{"compound": "beta-silicon carbide", "system": "B replacing Si (B_Si)", "method": "DFT-r2SCAN", "shortest B–C separation, defect charge 0 [Å]": 1.67, "off-center distance of the B dopant, charge state 0 [Å]": 0.28}